fcc Hg (#225) was studied in r2SCAN, where its net magnetization equals 0.00 μB per atom.

Within r2SCAN, Ti3Cu2C2 (R-3m) is found to have a modulus of rigidity (G) of 95 GPa and a Young's modulus of elasticity of 239 GPa.

Within r2SCAN, a (110)-oriented B2 NiBe surface (no spin) is found to have a work function Φ of 5.22 eV.

Within r2SCAN+rVV10, CuTaW3Se2S6 (#186) is found to have a calculated bandgap energy of 0.57 eV.